First-principles data

TiHfSr2O6 (space group C2/m, #12), neutral interstitial fluorine (F_{i}), 30-atom cell, chemical potentials of the pure elements; PBEsol; defect formation energy: -0.21 eV
Pd2LaBaSb2 (space group P-3m1, #164); rMS-RPBEl (remark: doubtful); average DOS within approximately ±0.4 eV of the Fermi level: 0.446 states/eV per atom
Ta8Ir (space group I4/mmm), (110) surface, 13.7 Å film; PBEsol; work function Φ: 4.85 eV
PdBaSiGe2 (space group I4mm, #107), tin at the germanium position (Sn_{Ge}), substitution level 1/10; HSE06; average DOS within approximately ±0.4 eV of the Fermi level: 0.300 states/eV per atom
InScY2N4 (space group Pmm2, #25); DD-RSH-CAM; calculated maximum gap around the Fermi energy: 2.010 eV; calculated highest occupied to lowest unoccupied eigenvalue gap: 2.010 eV
Pt9Fe2Sc (space group P4/mmm, #123); mBEEF (remark: not the ground state); average DOS within approximately ±0.4 eV of the Fermi level: 0.721 states/eV per atom; spin polarisation near the Fermi level: -8.88 %; maximum local spin moment: 3.585 μ_B
(100) TiSi2-type Al2Ru surface, 10.6 Å slab; HSE12 (remark: doubtful: it includes the strain energy of another functional's geometry); γ_surf: 2.79 J/m2
(11-20) NaKPH surface (space group P3m1, #156), 12.4 Å slab; HSE06; calculated Eg: 1.57 eV
Na2GaI3 (space group C2/m), Te substituting for I (site 1 of 2), 1 in 15; PBEsol; net spin magnetization integrated over the cell: 1 μ_B; maximum local spin moment: 0.169 μ_B
Rb2TeO2F4, thin (110)-oriented layer, thickness ≈ 10 Å, indexed as {10-10} in the underlying hexagonal cell, Tl substituted for the outermost Rb; TASK; E_vac − E_CBM: 2.48 eV
(110) K2RbP surface (space group Fm-3m, #225), 14.0 Å slab; HISS; calculated lowest direct bandgap: 0.954 eV
WPt (space group Amm2); r2SCAN; average DOS within approximately ±0.4 eV of the Fermi level: 0.550 states/eV per atom
(001) RhNaF6 surface (space group Fm-3m, #225), 8.3 Å slab; r2SCAN+rVV10; ionization potential: 8.02 eV
Zn4S3Te (space group R3m, #160), neutral missing zinc atom (V_{Zn}) (site 4 of 4), supercell size: 32 atoms; r2SCAN+D4 (remark: doubtful); net spin magnetization integrated over the cell: 0.222 μ_B; maximum local spin moment: 0.079 μ_B
CdCl2-type nickel dioxide; LDA; conduction-band effective mass: 0.88 m_e
HfBiCuS4 (space group Imma, #74), neutral native sulfur interstitial (S_{i}), 28-atom cell, chemical potentials of the pure elements; optB88-vdW (remark: doubtful: it includes the strain energy of another functional's geometry); defect formation energy: 1.20 eV